- Pb3SeTe2 (P-3m1), (10-10) surface, 7.8 Å film: PET-OMat-S (machine-learned potential) surface formation energy 0.30 J m-2
- BiLuO8V2 (I-4): DFT-PBE hole eff. mass (directional harmonic avg.) 1.371 m_0, mixing enthalpy with respect to I41/a LuVO4 and I41/a BiVO4 10.00 meV per atom
- SiO2 (C2), neutral O vacancy (site 3 of 5), 24-atom cell, O-rich: PBE+D3 (remark: doubtful: it includes the strain energy of another functional's geometry) E_f 5.59 eV
- InN6Sc4Y (Cmmm), neutral indium-on-scandium antisite defect (site 2 of 2), 24-atom cell, from the pure elements: DFT-PBE E_f 4.63 eV